PBE predicts that Cs2LiCl3 (Cmcm) has a volume of 33 Å³ per atom.
PBEsol predicts that Ga2Al2SbAs3 (P3m1, #156) has a volume of 24 Å³ per atom.
TPSS predicts that HfZrTi6O16 (Pmmm, #47) has a volume of 11 Å³ per atom.
PET-OMat-S (machine-learned potential) predicts that IrNiGe2 (P2_1/m, #11) has a volume of 15 Å³ per atom.